Compound; Case; Functional; Remark; Harmonic vibrational frequency (64-site supercell, single k-point) [cm⁻¹]
c-silicon; (H(i) + N(i)) complex, charge 0, C1 symmetry, local vibrational mode: the 2nd highest of 4, a bend or wag of H across its bond to N; RPBE at r2SCAN's lattice; the structure may be metastable in r2SCAN; 1180